When Hf adatom (single atom) on defect-free freestanding graphene (at the relaxed adatom position) is calculated with r2SCAN+rVV10 (remark: the spin state depends on the k-mesh), the μ_Hf (Hirshfeld) is 0.82 μB and the total magnetic moment is 2 μB.
When a single W adatom on Cu(100) with In in a quarter of its top layer is calculated with r2SCAN+rVV10 (remark: the adatom is metastable, as it's lower once it enters or rearranges the surface; functionals disagree on its spin; the added element's arrangement is assumed), the d(ad–Cu), shortest, most stable site is 2.45 Å, the vertical adatom height in the most favourable adsorption site, referenced to the clean surface's outermost atom is 1.31 Å, the net Bader charge at the lowest-energy adsorption site is 0.20 e and the size of the adatom's Hirshfeld spin moment at its lowest-energy binding site is 3.34 μB.
When SiHF* on Mo(111) is calculated with rev-vdW-DF2 (remark: some starts fell apart, so it may be short-lived), the closest F(ads)–Mo(surf) contact is 2.32 Å, the closest Si(ads)–Mo(surf) contact is 2.52 Å, the closest H(ads)–Mo(surf) contact is 1.91 Å, the F–Si bond length in the adsorbate is 1.75 Å and the Si–H bond length in the adsorbate is 1.66 Å.
When a freestanding 0.7-nm-thick (10-10)-oriented thin film of elemental ruthenium [P63/mmc] (6 atomic planes, Ru termination top and bottom with bulk-truncated d12 = 0.78 Å, ordered H adsorption on the top side, coverage 8.7 atoms/nm²) is calculated with PBEsol on rescaled r2SCAN geometries (remark: this method missed its lab check on elements' work functions), the electron work function W, mean of the top and bottom sides is 5.21 eV.
When CH adsorbed on C-precovered Ir(111) with 3.9 C atoms per nm² (surface cell area 1.03 nm²) is calculated with rev-vdW-DF2 (remark: this method missed its lab check on clean surfaces; the search may have missed a lower arrangement of the layer), the formation energy referenced to gas-phase CH4 and H2 is 0.88 eV and the ΔΔE_ads vs. clean surface (positive = weaker binding) is 0.47 eV.
We ran RPBE on r2SCAN geometries on an additional silicon atom in the amorphous Ti35Al15N50 matrix (initial guess: largest voids, structure relaxed, mean across sites) (remark: not checked against measurements; a learned potential made the glass) and found that its E_sol (ref. bulk Si) is 0.79 eV.
When the (6,2) DSSF on (0001) in carborundum [P63mc] (4H polytype, Zhdanov notation read towards the Si face, free-hole concentration p = 10×10²⁰ cm⁻³) is calculated with DFT (r2SCAN), the expansion normal to the fault plane is -0.018 Å.
When wurtzite GaN with 8.33% Y on the cation sublattice ((0001) film, +1% epitaxial strain, one Ga44Y4N48 SQS supercell) is calculated with r2SCAN+rVV10 (remark: not checked against measurements), the longitudinal bulk acoustic wave velocity along the c axis, open circuit is 7.49 km s⁻¹.
We ran DFT (r2SCAN) on a freestanding 0.42-nm-thick (100)-oriented thin film of titanium(III) nitride [Fm-3m] (2 ML thick) and found that its density of states at the Fermi level is 0.579 states/(eV atom).
We ran B3LYP-D4/C-PCM with no outer waters on [MoOCl2(OH)(H2O)2] in water (spin-1/2, in a distorted octahedral environment) and found that its O–H bond length of the H with the most positive partial charge is 0.974 Å, its zero-point vibrational energy is 178.0 kJ mol⁻¹ and its ligancy of Mo is 6.
We ran PBEsol on r2SCAN+rVV10 geometries on Ca3Ti2O7 (Ruddlesden-Popper) (fully relaxed, space group Cmc2_1, axes of the ideal Ruddlesden-Popper cell with a ≤ b) (remark: not checked against measurements) and found that its avg. Ca Born effective charge (BEC, aa component) is 2.38 e, its average Ca Born charge Z* parallel to b is 2.38 e, its site-averaged BEC of Ca along c is 2.62 e, its avg. Ti Born effective charge (BEC, aa component) is 6.74 e, its average Ti Born charge Z* parallel to b is 6.74 e and its site-averaged BEC of Ti along c is 5.78 e.
We ran HSE06+rVV10 on r2SCAN+rVV10 geometries on lone Mo adatom on a suspended 1H-MoS2 sheet, one layer thick, strained 2% in biaxial tension, with two nearest S vacancies on opposite surfaces (adsorption minimum, periodically repeated 79-atom sheet) and found that its HOMO level, with the atom-side vacuum level as zero is -5.81 eV and its energy of the lowest unoccupied state referenced to the atom-side vacuum level is -4.68 eV.
When the exchange of a solute Ir atom with a neighboring Nb vacancy in columbium [Im-3m] (jump vector (0.5, 0.5, 0.5) in fractional coordinates, jump length 2.86 Å) is calculated with DFT (r2SCAN) (remark: not checked against measurements), the migration energy Em is 1.59 eV.
When interstitial B in monoclinic HfO2 [P21/c] (net spin 0 μB at charge +1 and 1 μB at charge 0) is calculated with HISS (remark: one charge is never the lowest (negative U); the host also self-traps holes; such values missed their lab check), the vertical photoluminescence energy for hole capture at charge 0 is 4.10 eV.
We ran ωB97M-V//ωB97X-D3(BJ) on dissociative ionization of gaseous Mo(C2H4)(CO)4 by electron impact to give Mo(C2H4)(CO)3 + CO⁺ + 2 e⁻ (remark: not checked against measurements) and found that its Eth (thermochemical, 0 K) is 15.72 eV.
When a rock-salt MgO supercell with 8 of its 16 Mg atoms replaced by Ca (one SQS supercell relaxed to zero stress, P1 symmetry, pseudocubic a ≤ b ≤ c) is calculated with r2SCAN+rVV10 (remark: this method missed its lab check), the soft-mode frequency (E ∥ a) is 63 cm-1, the polar soft-mode frequency ωSM along b is 105 cm-1, the soft-mode frequency along the c axis is 63 cm-1, the soft-mode fraction of the ionic dielectric tensor component ε_ion,aa is 0.50, the b-axis soft-mode contribution normalized to the b-axis ionic dielectric constant is 0.40 and the soft-mode dielectric strength normalised to the sum over all polar phonons (E ∥ c) is 0.33.
When the gas-phase dissociation HfCl2(NMe2) → HfCl2 + NMe2 is calculated with r2SCAN-D4//ωB97X-D3(BJ) (remark: not checked against measurements), the bond cleavage energy at 0 K is 4.16 eV.
When the etch step (*O)2SiF2 + HF(g) + HF(g) → (*O)SiF3 + *OH + HF(g) (HF breaking the Si-O back bond, with a second HF as the proton's relay) on amorphous SiO2 with 4.1 F per nm² (at the Si that starts bonded to F at 1.56, F at 1.58, O at 1.60 and O at 1.61 Å, whose 1.61 Å bond breaks, 1.45 nm² cell) is calculated with HSE06-D3(BJ)//r2SCAN+rVV10 (remark: r2SCAN+rVV10 missed its lab check on barriers; a lower adsorbed state, with the proton already passed, may exist; one patch of a glass that a learned potential made; one site of one small amorphous model; the surface is metastable, as it has a lower form), the activation energy from the adsorbed state is 0.78 eV and the ΔE_overall (maximum of later-state minus earlier-state energy, incl. desorption) is 0.78 eV.
We ran transition-state theory on PBE0-D3(BJ) on the gas-phase reaction SiCl3(NEt2) → SiCl3(NHEt) + C2H4 (remark: not checked against measurements) and found that its log10 of the high-pressure-limit rate constant in s⁻¹ at 200 °C is -19.7, its log10 of the high-pressure-limit rate constant in s⁻¹ at 300 °C is -13.8 and its log10 of the high-pressure-limit rate constant in s⁻¹ at 400 °C is -9.7.
When ZrO2:Ce (3.12 cat%) in the monoclinic P21/c phase (zero external stress, random alloy modelled by one Zr31CeO64 SQS) is calculated with DFT (LDA), the shortest cell edge in the pseudocubic setting is 5.100 Å, the length of the middle pseudocubic axis is 5.192 Å and the longest pseudocubic lattice constant is 5.250 Å.
When an In atom (bonded to 5 O; to 4 O without the defect; 2.91 Å from the defect) at interstitial H (charge +1; as a hydroxyl; nearest metals Zn at 2.6 Å, In at 2.8 Å, Zn at 2.8 Å, In at 2.9 Å and Ga at 3.0 Å) in a-InGaZnO (In:Ga:Zn = 5:1:3) is calculated with DFT (r2SCAN) (remark: such values missed their lab check, which had only other elements; a learned potential made the glass; includes a lasting rearrangement of the glass; the sign means little, as η is near 1), the ¹¹⁵In quadrupolar coupling constant C_Q is 173 MHz and the asymmetry parameter of the nuclear quadrupole interaction is 0.92.
We ran PBEsol on r2SCAN geometries on one impact of a neutral 5 eV H atom on Si(100)-(2×1):Cl with one Cl per dimer Si atom (incident along the normal, on a line that passes 1.91 Å from Si 1.2 Å below the top and 0.14 Å from Si 2.5 Å below the top, slab at 0 K, at the moment of the greatest force on the projectile) (remark: not checked against measurements; one trajectory, not a mean) and found that its E_pot relative to the resting slab plus the isolated projectile is 4.59 eV.
When gaseous RuO2(OH)2 (name: dihydroxodioxoruthenium) is calculated with ωB97X-D3(BJ), the shortest center-to-ligand Ru-O distance is 1.647 Å, the longest Ru–O distance from the central atom to a ligand is 1.874 Å, the minimum O-Ru-O angle is 83 degrees and the largest oxygen–ruthenium–oxygen bond angle is 125 degrees.
When (O2)_i in amorphous In–Ga–Zn–O (In:Ga:Zn = 3:1:2) (averaged over sites adjacent to voids, EF at the CBM, relative to O2 gas) is calculated with HISS (remark: a learned potential made the glass; not checked against measurements, and a related check on crystals missed; without dispersion), the formation energy at charge 0 is 1.25 eV, the formation energy at charge -1 is 0.14 eV and the formation energy at charge -2 is -0.63 eV.
When CHF3 adsorbed on the fluorinated wurtzite ZnO(10-10) surface with a surface F density of 11.9 nm⁻² (associative (non-dissociative) adsorption at 0.75 nm⁻²) is calculated with rev-vdW-DF2//r2SCAN+rVV10 (remark: not checked against measurements; the surface is metastable, as it has a lower form), the ΔE_ads (negative means binding) is -0.24 eV.
When the SiF3O⁻ + SiF3⁺ ion-pair channel of gas-phase (SiF3)2O under electron impact (parent molecule: hexafluorodisiloxane) is calculated with B2GP-PLYP-D3(BJ)//ωB97X-D3(BJ) (remark: not checked against measurements), the Eth (thermochemical, 0 K) is 11.11 eV.
We ran transition-state theory on r2SCAN+rVV10 on one NH3 molecule in F-doped silicon oxide (SiOF) with 7 at.% F (amorphous Si36F8O68 model) (remark: not checked against measurements; the glass is a bond-switching model; may hold only below about 10^5 Pa; uncertain by an order of magnitude or more; a real film may be far more permeable; in some cells a lower path may be missing) and found that its log10 of the permeability coefficient in mol/(m·s·Pa) at infinite dilution and 25 °C, median over 5 simulation cells is -20.6.
We ran PBEsol ΔSCF on r2SCAN+rVV10 geometries on a surface Ti atom (bonded to 7 Si, and to O and C of the adsorbate; 0.1 Å above the adsorbate-free surface's top heavy atom) beside intact adsorbed CoCp(CO)2 on clean C54-TiSi2(001) (adsorbate coverage of 0.64 per nm²) (remark: its lab check passed, but had no case like this; the thin slab distorts; the surface is metastable, as it has a lower form; at best metastable, as a reacted form is lower; a bond of the surface opens) and found that its Ti 2p3/2 BE shift from the substrate signal is 0.63 eV.
We ran DFT (r2SCAN) on a C–Mg defect pair (CAl–MgAl) in sapphire (aluminum(III) oxide) (charge state 0) (remark: such values missed their lab check) and found that its O 1s initial-state CLS (binding-energy scale, perfect-crystal reference) of one atom at a distance of 3.9 Å from the defect centre is -1.14 eV.
We ran transition-state theory on rev-vdW-DF2//r2SCAN+rVV10 on the reaction HfCl4 → HfCl3* + Cl* at a full inhibitor layer of bis(dimethylamino)dimethylsilane (bound by SiMe2(NMe2)2 + H* → SiC4H12N* + C2H7N; 1.4 per nm²) on Cu2O(100) with 5.6 bridging OH per nm² (a model of copper's native oxide) (1.43 nm² cell, gas at 10 Pa) (remark: not checked against measurements; in the adsorbed product the ligand only bridges to the surface; no saddle was found; the product can fall back, so it assumes a further step that takes 1 s; the products lie above the transition state; with estimated vibrations) and found that its log10 of the net rate per site in s⁻¹ at 150 °C, ignoring competing reactions is -2.1, its log10 of the net rate per site in s⁻¹ at 250 °C, ignoring competing reactions is -3.2 and its log10 of the net rate per site in s⁻¹ at 350 °C, ignoring competing reactions is -4.6.
When the gas-phase reaction SiH3N(CH3)2 + HCOOH → SiH3OCHO + HN(CH3)2 is calculated with ωB97M-V//ωB97X-D3(BJ), the ΔH of reaction at 298 K is -32.9 kJ mol⁻¹, the ΔGr at 1 bar and 100 °C is -31.7 kJ mol⁻¹, the ΔGr at 1 bar and 200 °C is -31.5 kJ mol⁻¹, the ΔGr at 1 bar and 300 °C is -31.3 kJ mol⁻¹ and the ΔGr at 1 bar and 400 °C is -31.2 kJ mol⁻¹.
We ran scalar-relativistic r2SCAN on a two-atom system of uncharged Rb and I in free space (zero of energy at infinitely separated atoms, lowest electronic state obtained) (remark: not checked against measurements) and found that its two-body interaction energy at 1.3 Å separation is 86.59 eV, its two-body interaction energy at 1.4 Å separation is 61.46 eV, its two-body interaction energy at 1.5 Å separation is 43.85 eV, its two-body interaction energy at 1.6 Å separation is 31.56 eV, its two-body interaction energy at 1.8 Å separation is 16.11 eV and its two-body interaction energy at 2 Å separation is 7.200 eV.